Crystal & Space group & Case & Theory & Remark & Result \\
\hline
SiO$_{2}$ & Cc & strained +4.5% in shear between [010] and [001] & DFT-PBEsol & doubtful & directionally averaged hole effective mass (harmonic mean) 2.236 mₑ \\
AgSc2AsSe2 & I-4m2 & - & DFT-r2SCAN & - & directionally averaged hole effective mass (harmonic mean) 0.965 mₑ; Hill shear modulus 8.42 GPa; VRH-averaged elastic modulus E 24.02 GPa; elastic tensor component C$_{11}$ 73.07 GPa; elastic tensor component C$_{12}$ 46.10 GPa \\
ScSb$_{3}$Se$_{4}$Te$_{2}$ & Cm & uniaxial strain ∥ [010]: -2% & r2SCAN+rVV10 & - & directionally averaged hole effective mass (harmonic mean) 0.595 mₑ \\
Al$_{2}$RuTi & F$\bar{4}$3m & (111)-plane biaxial strain: +0.75% & GLLB-SC & - & directionally averaged hole effective mass (harmonic mean) 0.621 mₑ \\
GaTl$_{2}$Cs$_{3}$O$_{6}$ & C2/m & (010)-plane biaxial strain: +0.75% & DFT-HSE06 & doubtful & directionally averaged hole effective mass (harmonic mean) 2.053 mₑ \\
CrSrLi$_{2}$O$_{4}$ & I$\bar{4}$2m & - & SCAN & doubtful & directionally averaged hole effective mass (harmonic mean) 5.280 mₑ \\
ZnNa$_{4}$P$_{2}$ & R$\bar{3}$m & - & DFT-r2SCAN & - & directionally averaged hole effective mass (harmonic mean) 0.913 mₑ \\
In$_{6}$Te$_{2}$Se$_{3}$S & P3m1 & - & TASK & - & directionally averaged hole effective mass (harmonic mean) 0.295 mₑ \\
C$_{9}$H$_{6}$FNO$_{3}$S & P$\bar{1}$ & - & rVV10 & - & directionally averaged hole effective mass (harmonic mean) 3.370 mₑ \\
Ba3Zn2O5 & Immm & - & DFT-r2SCAN & doubtful & directionally averaged hole effective mass (harmonic mean) 1.820 mₑ \\
Tl$_{2}$GeBr$_{3}$Cl$_{2}$I & Cm & - & DFT-PBEsol & - & directionally averaged hole effective mass (harmonic mean) 0.942 mₑ \\
Cd$_{3}$PbSeTe$_{3}$ & Pmm2 & (001)-plane biaxial strain: +1% & DFT-r2SCAN & doubtful & directionally averaged hole effective mass (harmonic mean) 0.830 mₑ \\
C13H10N4O5 & C2 & +3% biaxial strain in the (010) plane, other dimensions held & r2SCAN+D3(BJ) & doubtful & directionally averaged hole effective mass (harmonic mean) 5.369 mₑ \\
CdPb4Se5 & I4/mmm & +2% biaxial strain in the (110) plane & DFT-r2SCAN & - & directionally averaged hole effective mass (harmonic mean) 0.235 mₑ; elastic strain energy 7.810 meV atom⁻¹; avg. in-plane stress (+ = tension) 2.012 GPa \\
C$_{10}$Br$_{8}$N$_{2}$ & P2$_{1}$/c & - & r2SCAN+D3(BJ)-ATM & - & directionally averaged hole effective mass (harmonic mean) 3.754 mₑ \\
ZnBAsO$_{5}$ & P3$_{1}$21 & - & DFT-r2SCAN & doubtful & directionally averaged hole effective mass (harmonic mean) 1.635 mₑ \\
C4S6 & P21/c & - & MGGAC & - & directionally averaged hole effective mass (harmonic mean) 2.053 mₑ \\
MnTiO$_{4}$ & P2$_{1}$/c & (001) in-plane biaxial strain of +2%, no out-of-plane cell relaxation & DFT-PBEsol & doubtful & directionally averaged hole effective mass (harmonic mean) 1.867 mₑ \\
In$_{2}$BN$_{3}$ & P3m1 & - & DFT-r2SCAN & - & directionally averaged hole effective mass (harmonic mean) 0.263 mₑ \\
ScGeIO$_{6}$ & P312 & - & MS-B86bl & doubtful: the cell's symmetry or starting geometry may have kept it from a lower structure & directionally averaged hole effective mass (harmonic mean) 0.585 mₑ; median photon energy hν for optical transitions 6.518 eV \\
HfSeH2 & R3m & - & DFT-PBEsol & doubtful: the gap is so narrow that the bands may be inverted & directionally averaged hole effective mass (harmonic mean) 0.052 mₑ \\
TiMgS$_{3}$ & C2/c & at the lattice parameters of MgSiS$_{3}$ & DFT-r2SCAN & - & directionally averaged hole effective mass (harmonic mean) 1.571 mₑ \\
Pb$_{2}$Hg$_{2}$MgSe$_{5}$ & I$\bar{4}$m2 & - & DFT-r2SCAN & - & directionally averaged hole effective mass (harmonic mean) 0.829 mₑ \\
BiBaPO$_{6}$ & P312 & - & DFT-PBEsol & doubtful & directionally averaged hole effective mass (harmonic mean) 4.542 mₑ \\
CoRh3Sb4S4 & R3 & - & DFT-r2SCAN & - & directionally averaged hole effective mass (harmonic mean) 0.439 mₑ \\
TiSiO$_{4}$ & I4$_{1}$/a & - & DFT-PBEsol & doubtful & directionally averaged hole effective mass (harmonic mean) 1.382 mₑ \\
GaAl$_{5}$N$_{5}$As & P1 & (001)-plane biaxial strain: -1.2% & DFT-r2SCAN & - & directionally averaged hole effective mass (harmonic mean) 0.773 mₑ; elastic strain energy 3.371 meV atom⁻¹; avg. in-plane stress (+ = tension) -3.740 GPa \\
HfPbN$_{2}$O$_{8}$ & P$\bar{3}$ & - & DFT-r2SCAN & doubtful & directionally averaged hole effective mass (harmonic mean) 2.044 mₑ \\
Ba2Au4Sn2SeS5Te2 & P1 & - & DFT-PBEsol & - & directionally averaged hole effective mass (harmonic mean) 0.638 mₑ \\
CsS$_{3}$F & R3m & - & LAK & - & directionally averaged hole effective mass (harmonic mean) 6.229 mₑ \\
C10H6Al2F4N4 & C2/m & - & rVV10 & - & directionally averaged hole effective mass (harmonic mean) 3.560 mₑ; Hill shear modulus 3.61 GPa; VRH-averaged elastic modulus E 9.97 GPa; isotropic Poisson ratio (VRH) 0.383 \\
Rb2Pt3S4 & Fmmm & -2% biaxial strain in the (001) plane & DFT (LDA) & doubtful & directionally averaged hole effective mass (harmonic mean) 0.858 mₑ \\